Task: estimate the PBEsol result for B substituting for C in 3C-SiC in F-43m (1 in 27).
Answer: substitution energy E$_{sub}$ 2.3 eV

Task: estimate the r2SCAN result for intermetallic CoAu (110) in P4/mmm, tetragonal (slab thickness = 3.9 Å).
Answer: D(E) averaged from about 0.2 eV below to about 0.2 eV above E$_F$ 0.561 states/eV per atom, spin polarisation in the vicinity of the Fermi level -48.87 % and largest atomic spin magnetic moment 2.041 μ_B

Task: estimate the PBE result for ZnGeO$_3$ in C2/m, monoclinic.
Answer: ΔH$_f$ -1.5 eV/atom

Task: estimate the MACE-MPA-0 (machine-learned potential) result for Bi$_2$Sb$_2$Te$_5$Se in Cm, monoclinic.
Answer: bulk elastic modulus 20 GPa

Q: What does PBE give for a film with its surfaces parallel to the (001) planes of ScSb (scandium antimonide) (ca. 12 Å thick, outermost scandium exchanged for aluminum)?
A: The WF is 5.1 eV.

Task: estimate the PBEsol result for a film with its surfaces parallel to the (001) planes of Nb (ca. 10 Å thick, outermost niobium exchanged for titanium).
Answer: WF 3.4 eV

Q: What does PBE give for O replacing C (OC) in Zr$_2$CN in R$\bar{3}$m, rhombohedral (1/7 substitution) (remark: doubtful: it includes the strain energy of another functional's geometry)?
A: The substitution energy E$_{sub}$ is -3.4 eV.

Q: What does HSE06@PBE give for a two-dimensional (2D) nanosheet of HgPSe$_3$ in C2/c, monoclinic (2L)?
A: The electron affinity χ is 4.2 eV.

Task: estimate the PBEsol result for Hf$_2$CoNiPt$_2$Si$_4$ in Cm, monoclinic.
Answer: D(E) averaged from about 0.4 eV below to about 0.4 eV above E$_F$ 0.563 states/eV per atom and ΔH$_{mix}$ relative to Hf$_2$CoNi$_3$Si$_4$ (Cm) and Hf$_2$CoPt$_3$Si$_4$ (Cm) -5.392 meV per atom

Q: What does LDA give for a (11$\bar{2}$0)-oriented surface of Ca$_2$N (calcium nitride) in R$\bar{3}$m, rhombohedral (slab thickness = 8.9 Å)?
A: The D(E) averaged from about 0.2 eV below to about 0.2 eV above E$_F$ is 0.332 states/eV per atom.

Q: What does MS2 give for neutral Li at an interstitial site (Li$_{\mathrm{i}}$) in antiferrodistortive SrTiO$_3$ (relative to the pure elements, supercell of 40 atoms) (remark: doubtful: it includes the strain energy of another functional's geometry)?
A: The E$_f$ is 1.2 eV.

Q: What does r2SCAN give for a neutral native Ge interstitial (Ge$_{\mathrm{i}}$) in SnGe$_3$ (tin germanide) in P$\bar{4}$m2, tetragonal (32-atom supercell)?
A: The D(E) averaged from about 0.4 eV below to about 0.4 eV above E$_F$ is 0.243 states/eV per atom.